clean monoclinic HfO₂(1̄11) surface, C atom (in C2H6N; bonded to 3 H and N; one of 2 alike) of the adsorbed product of the step ZrCp(NMe2)3 → Zr(C5H5)(NMe2)2* + NMe2*, 0.76 nm⁻² coverage by HSE06 ΔSCF on r2SCAN+rVV10 geometries (remark: its lab check passed, but had no case like this; the product may have lower forms) -> C 1s binding energy (referenced to the vacuum level of the adsorbate-free surface, calibrated to one measured line) 290.30 eV
amorphous 1:2:1 indium-gallium-zinc oxide, 12 O atoms (those within 4 Å of the defect) at interstitial H (charge -1; as H on metal; nearest metals In at 1.7 Å, Ga at 2.5 Å, Ga at 3.1 Å, Ga at 3.1 Å and In at 3.2 Å) by DFT (r2SCAN) (remark: not checked against measurements; a learned potential made the glass; usually not the lowest form at this charge; without the cell's charged background, about 0.2 eV higher per unit of positive charge) -> mean O 1s ΔBE (initial state, same atoms, defective minus defect-free) -0.16 eV